Calculated properties

| Formula | Space group | System | Method | Remark | Result | lab value |
|---|---|---|---|---|---|---|
| InGaSSe | R3m | - | DFT (LDA) | - | volume 23.9 Å³ per atom | - |
| In₂NP | P3m1 | - | PBE+D3 | doubtful: it includes the strain energy of another functional's geometry | energy of formation 0.04 eV per atom | - |
| WMoS₃Se | P3m1 | neutral Mo-on-W antisite (Mo_{W}), 24-atom supercell, elemental reference states | revPBE | doubtful: it includes the strain energy of another functional's geometry | defect formation energy -0.33 eV | - |
| Ga₂Al₂N₃As | P3m1 | Hg at the Al position (Hg_{Al}) (next to 4 N), sublattice concentration 1/8 | DFT-PBE | - | lattice constant a 3.369 Å; lattice constant c 11.51 Å; mean distance from the doped site to its 4 nearest neighbours 2.286 Å; change in volume per atom 2.535 % | - |
| (100) InGa₂As₃ surface | I4̄m2 | 6.2-Å-thick slab | RPBE | - | calculated smallest direct gap 0.945 eV | - |
| MgSiO₃ | - | slab model of the (100) surface, slab thickness of about 12 Å, indexed in the ordered cell, O atoms nearest the surface replaced with Se | r²SCAN+D3(BJ) | - | electron affinity 2.92 eV | - |
| (101̄0) wurtzite GaN surface | P6₃mc | 8.4-Å-thick slab | PW91 | - | ionization potential 5.75 eV | GaN (P63mc): ionisation energy = 7.5 eV (p-type; sum of electron affinity and band gap) |
| CoNiAl₂ | - | slab model of the (110) surface, around 8 angstroms thick, outermost aluminum swapped out for indium | BLYP | - | calculated band gap 0.00 eV | - |